DFT results

We ran r²SCAN+rVV10 on Ru3 adsorbed on clean wurtzite ZnO(101̄0) (non-reacted adsorption configuration) (remark: this method missed its lab check; the flat form isn't level) and found that its energy of the heaped or upright form less the flat-lying form is 0.79 eV.
We ran PBEsol on Ru_4 on monolayer h-BN (non-reacted adsorption configuration) (remark: the same calculation in r2SCAN+rVV10 missed its lab check) and found that its energy of the heaped or upright form less the flat-lying form is -0.29 eV.
We ran r²SCAN+rVV10 on Al ad-cluster of 6 atoms on Ti(0001) (non-reacted adsorption configuration) (remark: this method missed its lab check; a larger cell may hold a lower, longer shape; rests on an intact structure that is metastable against reacting with the surface; the slab's magnetism may be an artefact) and found that its energy of the heaped or upright form less the flat-lying form is 0.27 eV.
When Ni_3 cluster on 1L-WSe₂ (non-reacted adsorption configuration) is calculated with rev-vdW-DF2 (remark: the same calculation in r2SCAN+rVV10 missed its lab check; rests on an intact structure that is metastable against reacting with the surface; the flat form isn't level), the energy of the heaped or upright form less the flat-lying form is 0.55 eV.
We ran r²SCAN+rVV10 on a cluster of 4 Cu atoms on the bare GaAs(110) surface (non-reacted adsorption configuration) (remark: this method missed its lab check; an atom lies within the surface; rests on an intact structure that is metastable against reacting with the surface; the flat form isn't level) and found that its energy of the heaped or upright form less the flat-lying form is -0.04 eV.
We ran PBEsol on Ru ad-cluster of 2 atoms on Ir(111) (non-reacted adsorption configuration) (remark: the same calculation in r2SCAN+rVV10 missed its lab check) and found that its energy of the heaped or upright form less the flat-lying form is 2.88 eV.
When the clean Ti-terminated TiN(111) surface with an adsorbed Pt_4 cluster (non-reacted adsorption configuration) is calculated with PBEsol (remark: the same calculation in r2SCAN+rVV10 missed its lab check; includes a change of the slab's own moment; a larger cell may hold a lower, longer shape; the slab's magnetism may be an artefact), the energy of the heaped or upright form less the flat-lying form is 2.92 eV.
When Mo_4/SiO₂(101) (α-cristobalite, 4.9 Si-H nm⁻²) (non-reacted adsorption configuration) is calculated with HSE06+D3(BJ)//r²SCAN+rVV10 (remark: the same calculation in r2SCAN+rVV10 missed its lab check; rests on an intact structure that is metastable against reacting with the surface; the flat form may be barely stable, or a saddle; the heaped form may be barely stable, or a saddle; the flat form isn't level), the energy of the heaped or upright form less the flat-lying form is -1.02 eV.
We ran PBEsol on W_5 on clean β-Si₃N₄(0001) (non-reacted adsorption configuration) (remark: the same calculation in r2SCAN+rVV10 missed its lab check; an atom lies within the surface; the surface is metastable, as it has a lower form; the flat form isn't level) and found that its energy of the heaped or upright form less the flat-lying form is 0.00 eV.
When a 4-atom Cu nanocluster on a bare rutile TiO₂(110) support (non-reacted adsorption configuration) is calculated with HSE06+D3(BJ)//r²SCAN+rVV10 (remark: the same calculation in r2SCAN+rVV10 missed its lab check; the program warned about an electronic state; depends on the slab's thickness), the energy of the heaped or upright form less the flat-lying form is 0.29 eV.
We ran rev-vdW-DF2 on Ag_5 on unpassivated Si(100) p(2×2) (buckled-dimer reconstruction) (non-reacted adsorption configuration) (remark: the same calculation in r2SCAN+rVV10 missed its lab check) and found that its energy of the heaped or upright form less the flat-lying form is 0.90 eV.
When the clean α-Al₂O₃(0001) surface with an adsorbed Pt_5 cluster (non-reacted adsorption configuration) is calculated with rev-vdW-DF2 (remark: the same calculation in r2SCAN+rVV10 missed its lab check; the flat form isn't level), the energy of the heaped or upright form less the flat-lying form is -0.15 eV.
We ran PBEsol on a 4-atom Pt cluster on Ru(0001), with a quarter layer of O in hcp hollows (2×2) (unreacted with the surface) (remark: the same calculation in r2SCAN+rVV10 missed its lab check; a larger cell may hold a lower, longer shape; rests on an intact structure that is metastable against reacting with the surface) and found that its energy of the heaped or upright form less the flat-lying form is 0.44 eV.
When a 4-atom Rh cluster on bare β-Mo2N(001) (unreacted with the surface) is calculated with RPBE (remark: the same calculation in r2SCAN+rVV10 missed its lab check), the energy of the heaped or upright form less the flat-lying form is 0.84 eV.
When W_5/θ-TaN(0001):NH (1 ML, on the next N sites) (non-reacted adsorption configuration) is calculated with PBEsol (remark: the same calculation in r2SCAN+rVV10 missed its lab check; a larger cell may hold a lower, longer shape; rests on an intact structure that is metastable against reacting with the surface; an idealized termination), the energy of the heaped or upright form less the flat-lying form is -5.49 eV.
When supported Cu_5 on the bare CoSi₂(111) surface terminated by the Si-Co-Si trilayer (non-reacted adsorption configuration) is calculated with RPBE (remark: the same calculation in r2SCAN+rVV10 missed its lab check; a larger cell may hold a lower, longer shape), the energy of the heaped or upright form less the flat-lying form is 0.73 eV.
When Mo_6 cluster on 1L-MoS₂ (non-reacted adsorption configuration) is calculated with PBEsol (remark: the same calculation in r2SCAN+rVV10 missed its lab check), the energy of the heaped or upright form less the flat-lying form is -2.82 eV.
We ran r²SCAN+rVV10 on a cluster of 4 Ti atoms on the bare AlN(101̄0) surface (non-reacted adsorption configuration) (remark: this method missed its lab check; the flat form isn't level) and found that its energy of the heaped or upright form less the flat-lying form is 1.81 eV.
We ran HSE06+D3(BJ)//r²SCAN+rVV10 on a 6-atom Sb cluster on bare monoclinic HfO2(-111) (unreacted with the surface) (remark: the same calculation in r2SCAN+rVV10 missed its lab check; a larger cell may hold a lower, longer shape; the flat form isn't level) and found that its energy of the heaped or upright form less the flat-lying form is -0.86 eV.
We ran r²SCAN+rVV10 on a 4-atom Cu cluster on Rh(111) (unreacted with the surface) (remark: this method missed its lab check; the slab's magnetism may be an artefact) and found that its energy of the heaped or upright form less the flat-lying form is 0.98 eV.
When a 6-atom Al cluster on bare tetragonal W2N(001), of the β-Mo2N type (unreacted with the surface) is calculated with PBEsol (remark: the same calculation in r2SCAN+rVV10 missed its lab check; the surface is metastable, as it has a lower form), the energy of the heaped or upright form less the flat-lying form is 0.83 eV.
When Ni ad-cluster of 5 atoms on Co(0001) (non-reacted adsorption configuration) is calculated with r²SCAN+rVV10 (remark: this method missed its lab check), the energy of the heaped or upright form less the flat-lying form is 1.07 eV.
When a cluster of 4 Ir atoms on the bare RuO₂(110) surface (non-reacted adsorption configuration) is calculated with RPBE (remark: the same calculation in r2SCAN+rVV10 missed its lab check; the slab's magnetism may be an artefact), the energy of the heaped or upright form less the flat-lying form is 0.52 eV.
We ran PBEsol on a cluster of 5 Ti atoms on the bare GaN(101̄0) surface (non-reacted adsorption configuration) (remark: the same calculation in r2SCAN+rVV10 missed its lab check; rests on an intact structure that is metastable against reacting with the surface; the flat form isn't level) and found that its energy of the heaped or upright form less the flat-lying form is 0.10 eV.